Computed values

HSE06-D3(BJ)//r2SCAN+rVV10 with a CCSD(T) cluster correction gives the etch step (*Si)3Si• + CH3F(g) → (*Si)3SiF + CH3(g) (the dangling bond taking F from CH3F) on Si(111), with one H on each top Si atom (1.15 nm² cell) (remark: not checked against measurements) an adsorption energy E_ads before reaction (negative = exothermic) of -0.13 eV, a net energy change from isolated reactants to isolated products of -0.98 eV, a reaction energy ΔEr (free reactants to adsorbed products, desorption excluded) of -1.09 eV and an E_des of the gaseous product of 0.11 eV.
r2SCAN+rVV10 predicts that the etch step (*Ge)(*Si)(*SiCl)GeCl + HCl(g) → (*Ge)(*Si)GeCl2 + *SiHCl (HCl breaking the Ge-Si dimer bond) on Cl/Si0.5Ge0.5(100)-(2×1) at a coverage of one Cl on each dimer atom (at the Ge that starts bonded to Cl at 2.16, Si at 2.41, Si at 2.47 and Ge at 2.44 Å, whose 2.47 Å bond breaks, 1.22 nm² cell) (remark: not checked against measurements; one random arrangement of the alloy) has an adsorption energy E_ads before reaction (negative = exothermic) of -0.17 eV and a reaction energy from separated reactants to product of 0.08 eV.
HSE06-D3(BJ)//r2SCAN+rVV10 gives the reaction O-H* + B(OEt)3 → O-B(OEt)2* + EtOH (first ligand exchange) on α-cristobalite SiO2(101) with 4.9 single silanols per nm² (1.63 nm² cell) (remark: not checked against measurements) an E_ads before reaction (negative = bound) of -1.10 eV, an E(separated products) − E(separated reactants) of -0.43 eV, an energy of reaction from isolated reactants to isolated products, at the best site identified of -0.56 eV, an E(adsorbed products) − E(separated reactants), before desorption of -0.96 eV and a desorption energy of the volatile product of 0.53 eV.
rev-vdW-DF2//r2SCAN+rVV10 predicts that the reaction SiH4(g) → SiH3* + H* (dissociative adsorption; SiH3 goes to the Sn atom and H to the Si atom) at the two atoms of one dimer (bare Si and bare Sn) on clean Si(001)-2×1 (2.36 nm² cell) (remark: not checked against measurements) has an E_ads before reaction (negative = bound) of -0.40 eV and a reaction energy relative to the separated reactants of -1.35 eV.
rev-vdW-DF2//r2SCAN+rVV10 gives the reaction (O)2AlMe* + H2O → (O)2Al(OH)* + CH4 (co-reactant's ligand exchange; following O-H* + AlMe3 → O-AlMe2* + CH4 and then O-H* + O-AlMe2* → (O)2AlMe* + CH4; the grafted Al is bonded to one Al, two O and one OH of the surface) on hydroxylated α-Al2O3(0001), with 15.3 bridging OH per nm² (1.37 nm² cell) (remark: not checked against measurements) an E_ads before reaction (negative = bound) of -0.64 eV, an E(separated products) − E(separated reactants) of -0.85 eV, an energy of reaction from isolated reactants to isolated products, at the best site identified of -1.35 eV, an E(adsorbed products) − E(separated reactants), before desorption of -0.99 eV and a desorption energy of the volatile product of 0.14 eV.
r2SCAN+rVV10 gives the reaction NH3(g) + H* → NH2* + H2(g) (exchange with a surface group; the molecule's H atom bonds to the surface group's H atom, and the rest of the molecule stays on the surface) at a surface Al atom on otherwise clean (11-20)-oriented AlN surface (1.07 nm² cell) (remark: not checked against measurements) an E_ads before reaction (negative = bound) of -2.17 eV, an E(separated products) − E(separated reactants) of -0.79 eV, an E(adsorbed products) − E(separated reactants), before desorption of -1.05 eV and a desorption energy of the volatile product of 0.25 eV.
HSE06-D3(BJ)//r2SCAN+rVV10 predicts that the reaction S-H* + MoO2Cl2 → S-MoO2Cl* + HCl (first ligand exchange) on germanium (100)-(2×1) surface passivated with one SH and one H per dimer, SH groups in a line on one side of the dimer row (1.28 nm² cell) (remark: not checked against measurements) has an E_ads before reaction (negative = bound) of -0.83 eV, an E(separated products) − E(separated reactants) of -0.29 eV, an energy of reaction from isolated reactants to isolated products, at the best site identified of -0.38 eV, an E(adsorbed products) − E(separated reactants), before desorption of -0.36 eV and a desorption energy of the volatile product of 0.07 eV.
rev-vdW-DF2//r2SCAN+rVV10 gives the reaction OH* + EtSH → SEt* + H2O (surface group's replacement) on hydroxylated β-Ga2O3(010) with 5.8 terminal and 5.8 bridging OH/nm² (1.37 nm² cell) (remark: not checked against measurements) an E_ads before reaction (negative = bound) of -0.69 eV, an E(separated products) − E(separated reactants) of -0.22 eV, an energy of reaction from isolated reactants to isolated products, at the best site identified of -0.30 eV, an E(adsorbed products) − E(separated reactants), before desorption of -0.67 eV and a desorption energy of the volatile product of 0.45 eV.
rev-vdW-DF2//r2SCAN+rVV10 gives the etch step CH3F(g) → CH3 (on 2 Cu) + F (on 2 Cu) (CH3F breaking its C-F bond) on adsorbate-free Cu(100) (1.01 nm² cell) (remark: not checked against measurements) an E_ads before reaction (negative = bound) of -0.18 eV and a reaction energy from the separated reactants to the product of -0.64 eV.
RPBE//r2SCAN+rVV10 predicts that the reaction Hf-N-H* + BCl3 → Hf-N-BCl2* + HCl (next cycle's ligand exchange; following N-H* + HfCl4 → N-HfCl3* + HCl and then N-HfCl3* + NH3 → N-HfCl2(NH2)* + HCl and then N-HfCl2(NH2)* + NH3 → N-HfCl(NH2)2* + HCl and then N-HfCl(NH2)2* + NH3 → N-Hf(NH2)3* + HCl; the grafted Hf is bonded to one N and two NH2 of the surface) on β-phase Si3N4(0001) with surface group densities of 6.0 nm⁻² (NH2) and 6.0 nm⁻² (NH) (1.50 nm² cell) (remark: not checked against measurements) has an E_ads before reaction (negative = bound) of -1.08 eV, an E(separated products) − E(separated reactants) of -1.08 eV, an E(adsorbed products) − E(separated reactants), before desorption of -1.28 eV and a desorption energy of the volatile product of 0.20 eV.
r2SCAN+rVV10 predicts that the reaction O-H* + TiCl4 → O-TiCl3* + HCl (first ligand exchange) on anatase TiO2(001) with a terminal hydroxyl coverage of 4.7 OH/nm² (1.28 nm² cell) (remark: not checked against measurements; a more strongly bound state lies off this path) has an E_ads before reaction (negative = bound) of -0.83 eV.
r2SCAN+rVV10 predicts that the reaction O-Hf(NEtMe)3* + H2O → O-Hf(NEtMe)2(OH)* + HNEtMe (co-reactant's ligand exchange; following O-H* + Hf(NEtMe)4 → O-Hf(NEtMe)3* + HNEtMe; the grafted Hf is bonded to two O and one OH of the surface) on hydroxylated monoclinic ZrO2(001), with 7.5 bridging OH per nm² (1.07 nm² cell) (remark: not checked against measurements) has an E_ads before reaction (negative = bound) of -0.96 eV, an E(separated products) − E(separated reactants) of -0.70 eV, an energy of reaction from isolated reactants to isolated products, at the best site identified of -1.23 eV, an E(adsorbed products) − E(separated reactants), before desorption of -1.32 eV and a desorption energy of the volatile product of 0.62 eV.
RPBE//r2SCAN+rVV10 predicts that the reaction SiH3Cl(g) → SiH3* + Cl* (dissociative adsorption) at two neighbouring top atoms (bare Si and bare Si) on 4H-SiC(0001) that is otherwise covered with H (0.98 nm² cell) (remark: not checked against measurements; its electronic state is in doubt) has an E_ads before reaction (negative = bound) of 0.15 eV and a reaction energy relative to the separated reactants of -2.25 eV.